With optB88-vdW//rev-vdW-DF2, we obtain for an adlayer of RuCp on Ru/Si-terminated CsCl-type RuSi(110) (1.7 nm² cell) (remark: not checked against measurements) an integral formation energy per adsorbate at 0.6 nm⁻², Ru(s)/CH₄(g)/H₂(g) references of 5.28 eV, an integral formation energy per adsorbate at 1.2 nm⁻², Ru(s)/CH₄(g)/H₂(g) references of 5.30 eV, an integral formation energy per adsorbate at 1.8 nm⁻², Ru(s)/CH₄(g)/H₂(g) references of 5.30 eV, an integral formation energy per adsorbate at 2.4 nm⁻², Ru(s)/CH₄(g)/H₂(g) references of 5.37 eV, an integral formation energy per adsorbate at 2.9 nm⁻², Ru(s)/CH₄(g)/H₂(g) references of 5.44 eV and an integral formation energy per adsorbate at 3.5 nm⁻², Ru(s)/CH₄(g)/H₂(g) references of 5.55 eV.
With r2SCAN+rVV10//rev-vdW-DF2, we obtain for an adlayer of atomic P on Mo/Si-terminated tetragonal MoSi2(110) (1.25 nm² cell) (remark: not checked against measurements) an average formation energy per adsorbate at a coverage of 0.8 nm⁻², relative to gas-phase PH₃ and H₂ of -1.82 eV, an average formation energy per adsorbate at a coverage of 2.4 nm⁻², relative to gas-phase PH₃ and H₂ of -1.65 eV, an average formation energy per adsorbate at a coverage of 5.6 nm⁻², relative to gas-phase PH₃ and H₂ of -1.32 eV, an average formation energy per adsorbate at a coverage of 8.0 nm⁻², relative to gas-phase PH₃ and H₂ of -1.00 eV, an average formation energy per adsorbate at a coverage of 11.2 nm⁻², relative to gas-phase PH₃ and H₂ of -0.78 eV and an average formation energy per adsorbate at a coverage of 13.6 nm⁻², relative to gas-phase PH₃ and H₂ of -0.59 eV.
Calculations on H-covered C54-TiSi₂(111) surface with Si termination (atomic H adlayer) (1.36 nm² of surface per periodic cell) with rev-vdW-DF2 (remark: not checked against measurements; the surface itself rearranges) yield an adsorbate formation energy averaged over the layer, 13.2 nm⁻², with the chemical potential set by H₂(g) of -0.19 eV, an adsorbate formation energy averaged over the layer, 13.9 nm⁻², with the chemical potential set by H₂(g) of -0.19 eV, an adsorbate formation energy averaged over the layer, 17.6 nm⁻², with the chemical potential set by H₂(g) of -0.17 eV, an adsorbate formation energy averaged over the layer, 22.0 nm⁻², with the chemical potential set by H₂(g) of -0.16 eV and an adsorbate formation energy averaged over the layer, 23.5 nm⁻², with the chemical potential set by H₂(g) of -0.14 eV.
Calculations on an adlayer of NiCp on Ni/Si-terminated NiSi(111) (1.16 nm² of surface per periodic cell) with RPBE//rev-vdW-DF2 (remark: not checked against measurements) yield an integral formation energy per adsorbate at 0.9 nm⁻², Ni(s)/CH₄(g)/H₂(g) references of 5.36 eV, an integral formation energy per adsorbate at 1.7 nm⁻², Ni(s)/CH₄(g)/H₂(g) references of 5.45 eV, an integral formation energy per adsorbate at 2.6 nm⁻², Ni(s)/CH₄(g)/H₂(g) references of 5.54 eV, an integral formation energy per adsorbate at 3.5 nm⁻², Ni(s)/CH₄(g)/H₂(g) references of 6.06 eV and an integral formation energy per adsorbate at 4.3 nm⁻², Ni(s)/CH₄(g)/H₂(g) references of 6.61 eV.
With RPBE//rev-vdW-DF2, we obtain for an adlayer of SiCl on Mo(110) (1.12 nm² cell) (remark: the surface itself rearranges; at best metastable in rev-vdW-DF2; a forced packing, past saturation) an integral formation energy per adsorbate at 14.3 nm⁻² coverage, vs. SiH₄(g), HCl(g) and H₂(g) of 0.05 eV.
Calculations on BH adlayer on the Ir(111) surface (1.03 nm² of surface per periodic cell) with r2SCAN+rVV10//rev-vdW-DF2 yield an average formation energy per adsorbate at a coverage of 15.5 nm⁻², relative to gas-phase BH₃ and H₂ of -2.21 eV, an average formation energy per adsorbate at a coverage of 17.4 nm⁻², relative to gas-phase BH₃ and H₂ of -1.96 eV, an average formation energy per adsorbate at a coverage of 21.3 nm⁻², relative to gas-phase BH₃ and H₂ of -1.60 eV and an average formation energy per adsorbate at a coverage of 23.3 nm⁻², relative to gas-phase BH₃ and H₂ of -1.43 eV.
Calculations on CoSi(100) slab with Co/Si termination and a CN adsorbate layer (1.17 nm² of surface per periodic cell) with RPBE//rev-vdW-DF2 (remark: not checked against measurements; at best metastable in rev-vdW-DF2; a forced packing, past saturation) yield an integral formation energy per adsorbate at 13.7 nm⁻² coverage, vs. CH₄(g), NH₃(g) and H₂(g) of 4.12 eV.
Calculations on Ru(0001) bearing an acac adlayer (1.02 nm² cell, acac: acetylacetonate) with optB88-vdW//rev-vdW-DF2 (remark: not checked against measurements; a forced packing, past saturation) yield an integral formation energy per adsorbate at 5.9 nm⁻² coverage, vs. CH₄(g), H₂O(g) and H₂(g) of 5.16 eV.
Calculations on a layer of adsorbed SiCl on Si-terminated HfSi(210) (lattice parameters b < c < a) (1.07 nm² of surface per periodic cell) with rev-vdW-DF2 (remark: not checked against measurements; lies above a mixture of thinner and denser layers in rev-vdW-DF2) yield an integral formation energy per adsorbate at 5.6 nm⁻² coverage, vs. SiH₄(g), HCl(g) and H₂(g) of -1.32 eV.
With optB88-vdW//rev-vdW-DF2, we obtain for an ethylcyclopentadienyl adlayer on the mixed Co/Si-terminated CoSi₂(110) surface (1.62 nm² of surface per periodic cell) (remark: not checked against measurements) an average formation energy per adsorbate at a coverage of 0.6 nm⁻², relative to gas-phase CH₄ and H₂ of 6.13 eV, an average formation energy per adsorbate at a coverage of 1.2 nm⁻², relative to gas-phase CH₄ and H₂ of 6.25 eV, an average formation energy per adsorbate at a coverage of 1.9 nm⁻², relative to gas-phase CH₄ and H₂ of 6.35 eV, an average formation energy per adsorbate at a coverage of 2.5 nm⁻², relative to gas-phase CH₄ and H₂ of 6.40 eV, an average formation energy per adsorbate at a coverage of 3.1 nm⁻², relative to gas-phase CH₄ and H₂ of 6.43 eV and an average formation energy per adsorbate at a coverage of 4.9 nm⁻², relative to gas-phase CH₄ and H₂ of 6.77 eV.
Calculations on an adlayer of atomic Mo on Mo/N-terminated β-Mo2N(001) (1.08 nm² of surface per periodic cell) with RPBE//rev-vdW-DF2 (remark: not checked against measurements; the surface itself rearranges; at best metastable in rev-vdW-DF2; lies above a mixture of thinner and denser layers in rev-vdW-DF2) yield a mean energy of formation per adsorbate from Mo(s) at 9.3 per nm² of 1.00 eV.
With optB88-vdW//rev-vdW-DF2, we obtain for an adlayer of CHC on the Si-terminated (110) surface of Mo₃Si (1.35 nm² of surface per periodic cell) (remark: not checked against measurements; the surface itself rearranges; at best metastable in rev-vdW-DF2; a forced packing, past saturation) an average formation energy per adsorbate at a coverage of 12.6 nm⁻², relative to gas-phase CH₄ and H₂ of 3.59 eV and an average formation energy per adsorbate at a coverage of 13.3 nm⁻², relative to gas-phase CH₄ and H₂ of 4.06 eV.